DFT results

| Compound | Space group | Case | Theory | Remark | E_surf [J/m²] |
|---|---|---|---|---|---|
| Au₈Ag₃Al₂ | Cmmm | (010) surface plane, 7.5 Å thick film | LDA | doubtful: it includes the strain energy of another functional's geometry | 1.52 |
| Ru4FeGa5 | P4/mmm | (101) surface, 11.7 Å film | HSE03 | doubtful: it includes the strain energy of another functional's geometry | 2.26 |
| Ta₂W | I4/mmm | (001) surface plane, 14.6 Å thick film | HSE | doubtful: it includes the strain energy of another functional's geometry | 2.79 |
| TaPt₅ | Cmmm | (010) surface plane, 5.9 Å thick film | GGA-PBEsol | - | 1.90 |
| In₂GaAlSe₆ | C2/c | (001) surface plane, 5.3 Å thick film | GGA-PBEsol | - | 0.14 |
| NiAuIn₂ | P-3m1 | (10-10) surface plane, 3.6 Å thick film | BEEF-vdW | doubtful: it includes the strain energy of another functional's geometry | 0.75 |
| Zr₄Al | I4/m | (001) surface plane, 4.2 Å thick film | TM | doubtful: it includes the strain energy of another functional's geometry | 1.69 |
| sodium tetrahydridoborate | P4₂/nmc | (001) surface plane, 11.6 Å thick film | WC | doubtful: it includes the strain energy of another functional's geometry | 0.15 |
| silver indium ditelluride | P3m1 | (11-20) surface plane, 6.8 Å thick film | LDA | doubtful: it includes the strain energy of another functional's geometry | 0.31 |
| Y₆AsN₂S₂ | C2/m | (110) surface plane, 15.9 Å thick film | MS-B86bl | doubtful: it includes the strain energy of another functional's geometry | 0.96 |
| CaRh₂Ge₂ | P4/nmm | (100) surface plane, 8.4 Å thick film | PET-OMat-S (machine-learned potential) | - | 1.06 |
| Mg₅In₂Ga | I4/mmm | (100) surface plane, 4.5 Å thick film | PET-OMAD-S (machine-learned potential) | - | 0.63 |
| CaLa₅Au₆ | Immm | (001) surface plane, 15.7 Å thick film | HSE | doubtful: it includes the strain energy of another functional's geometry | 0.74 |
| BaPd₂InAl | P4/nmm | (100) surface plane, 6.8 Å thick film | HSE | doubtful: it includes the strain energy of another functional's geometry | 0.74 |
| BaHfAs₂ | P6₃/mmc | (11-20) surface plane, 4.0 Å thick film | GGA-PBEsol | - | 0.65 |
| iron diantimonide | Pnnm | (010) surface plane, 6.4 Å thick film | MACE-MPA-0 (machine-learned potential) | - | 0.85 |